Computed values

1. TmIr4B4 (space group P42/nmc): PBE enthalpy of formation -0.5 eV atom⁻¹
2. RbTaTe3 (space group P63/mmc): r2SCAN enthalpy of formation -0.7 eV atom⁻¹
3. Ba4SnS5 (space group I4): r²SCAN+rVV10 enthalpy of formation -2.0 eV atom⁻¹
4. CaPb (space group Cmcm): r2SCAN enthalpy of formation -0.7 eV atom⁻¹; vs measured: CaPb (P4/mmm): formation enthalpy = -119.7 kJ/mol, or -0.6203 eV/atom